* amorphous HfO2 surface at a coverage of 6.7 OH per nm², Ti atom (bonded to 4 I, and to 2 O of the surface) of intact adsorbed TiI4, coverage 0.84 per nm²: r²SCAN+rVV10 (remark: one small patch, and a learned potential made the glass) shortest bond length Ti-I 2.63 Å, longest bond length Ti-I 2.83 Å, bond length Ti-O (to the surface) 2.03 Å, height above the adsorbate-free surface's top heavy atom 0.4 Å